r²SCAN on r²SCAN+rVV10 geometries gives a vacuum-separated ZrO2 (001) slab containing 6 cation planes and constructed from the antipolar orthorhombic structure (space group Pbca) (indices referred to a 10.1 × 5.3 × 5.1 Å cell, clean surfaces, 2 Al substituting for Zr and 1 O vacancy per 53 Å² surface cell, dopants in the top cation layer) (remark: not checked against measurements) a solution energy (taking up corundum and giving off monoclinic ZrO2) of 0.241 eV per Al and a change on doping in the vacuum-level step (face near the dopants minus far face) of -0.02 eV.
r²SCAN on r²SCAN+rVV10 geometries predicts that a free-standing (101) film of 6 cation layers cut from tetragonal (P42/nmc) HfO2 (indexed on a 3.6 × 3.6 × 5.2 Å cell, with 2 H2O taken up on each face, doped with 2 Al for Hf and 1 O vacancy per 45 Å² cell, dopants in the middle layers) (remark: not checked against measurements) has a solution energy (taking up corundum and giving off monoclinic HfO2) of 0.585 eV per Al.